{"formula": "CoB", "sg": "Pnma", "xc": "BEEF-vdW", "density [g/cm³]": 7.42, "energy above competing phases [meV/atom]": -146, "states at Fermi level [per eV per atom]": 0.16, "experiment": "density 7.32 g/cm³ (theoretical density)"}
{"formula": "cubic Co7Fe9(110)", "sg": "Pm-3m", "xc": "r²SCAN", "adsorption energy of whole H2O in r2SCAN [eV]": -0.59}
{"formula": "LiPt2Te3", "sg": "P-3m1", "xc": "r2SCAN+rVV10", "formation energy [eV/atom]": -0.54}
{"formula": "orthorhombic B4TaW3", "sg": "Pmm2", "xc": "r²SCAN", "shear modulus [GPa]": 211, "Young's modulus [GPa]": 525}
{"formula": "tetragonal AlBS4Zn(110)", "sg": "I-4", "xc": "band alignment in G0W0 (on r2SCAN's bands)", "ionisation energy by G0W0 [eV]": 8.07, "electron affinity by G0W0 at the most stable face [eV]": 3.43}
{"formula": "cubic IrTm(110)", "sg": "Pm-3m", "xc": "r²SCAN", "surface energy [J/m2]": 1.70}
{"formula": "rhombohedral Ho2I2Si", "sg": "R-3m", "xc": "HSE06", "remark": "4f levels left out", "calculated least direct gap [eV]": 0.82}
{"formula": "tetragonal ordered HgTe0.5S0.5", "sg": "I-42d", "xc": "r2SCAN+rVV10", "density [g/cm³]": 7.80, "energy above competing phases [meV/atom]": 35, "cohesive energy [eV/atom]": 1.93, "states at Fermi level [per eV per atom]": 0.00}
{"formula": "trigonal Al2O8Si2Sr", "sg": "P-3c1", "xc": "r²SCAN", "net magnetic moment [μB/atom]": 0.00}
{"formula": "HfOS", "sg": "P213", "xc": "r2SCAN+D4", "net magnetic moment [μB/atom]": 0.00}
{"formula": "Ti7Sn4", "sg": "Pm", "xc": "r²SCAN", "net magnetic moment [μB/atom]": 0.24}
{"formula": "monoclinic Nb2O8ZnZr", "sg": "P2", "xc": "r²SCAN", "flatness of the equilibrium shape": 1.04, "sphericity of the equilibrium shape": 0.933}
{"formula": "tetragonal LiN5Ti4(310)", "sg": "I4/m", "xc": "r²SCAN", "surface energy [J/m2]": 1.36}
{"formula": "orthorhombic Er2HfS5", "sg": "Pnma", "xc": "HSE06", "remark": "4f moments left out", "net magnetic moment [μB/atom]": 0.00}
{"formula": "MnP-type WP", "sg": "Pnma", "case": "(101) surface", "xc": "RPBE", "remark": "on (101), next to W", "energy of CO2's fragments side by side in RPBE [eV]": -1.33}
{"formula": "hexagonal Pt2SiTi", "sg": "P63/mmc", "xc": "r²SCAN", "net magnetic moment [μB/atom]": 0.00}